DFT-PBEsol run on ErAl2 (Fd-3m), +1.6% biaxial strain in the (001) plane (remark: doubtful) finished: density of states within about 0.2 eV of the Fermi level = 2.470 states/eV per atom, spin polarisation near the Fermi level = -76.02 %, energy relative to the unstrained cell = 3.681 meV/atom
DFT-r2SCAN run on tetragonal Sr2MgPBi (P4/mmm) finished: density of states within about 0.2 eV of the Fermi level = 0.069 states/eV per atom
r²SCAN+D3(BJ) run on CaAuAs (P-6m2), +2.4% uniaxial strain along [1-100], other dimensions held finished: density of states within about 0.2 eV of the Fermi level = 0.220 states/eV per atom, mean Fermi velocity = 4.127 10⁵ m/s
DFT (LDA) run on tetragonal Cu3GeO4 (I-42m) finished: density of states within about 0.2 eV of the Fermi level = 0.750 states/eV per atom, spin polarisation near the Fermi level = -51.57 %, largest spin moment on one atom = 0.253 μB